First-principles data

We ran MACE-MPA-0 (machine-learned potential) on Sn$_{2}$CGe [P$\bar{4}$m2] (remark: without LO-TO splitting) and found that its maximum zone-center phonon frequency (no LO-TO splitting) is 428 cm-1.